## γ-InSe in R3m, no. 160, freestanding sheet, 2 monolayers
r2SCAN+D3(BJ) results
ionization potential: 5.91 eV

## BiTeI in P3m1, no. 156, freestanding sheet, 1 ML
r2SCAN+rVV10 results
remark: doubtful
ionization potential: 5.83 eV

## ordered MgS₀.₅Se₀.₅ in P4/mmm, no. 123, (110) slab, 5.3 Å thick film
DFT (LDA) results
ionization potential: 5.80 eV

## Cd₂HgS₂Se in P3m1, no. 156, (112̄0) slab, 8.5 Å thick film
DFT (PBE) results
ionization potential: 5.78 eV